First-principles data

α-cristobalite SiO2(101) with 4.9 single silanols per nm², reaction O-Si(SiCl3)Cl(OH)* + H2O → O-Si(SiCl3)(OH)2* + HCl (co-reactant's ligand exchange; following O-H* + Si2Cl6 → O-Si(SiCl3)Cl2* + HCl and then O-Si(SiCl3)Cl2* + H2O → O-Si(SiCl3)Cl(OH)* + HCl; the grafted Si is bonded to one O of the surface; SiCl3 = trichlorosilyl), 1.63 nm² cell by transition-state theory on RPBE//r2SCAN+rVV10 (remark: r2SCAN+rVV10 missed its lab check on barriers; a higher saddle may lie on the way; a lower path may exist) -> log10(k/s⁻¹) from the adsorbed state at 300 °C 1.1, log10(k/s⁻¹) from the adsorbed state at 400 °C 2.6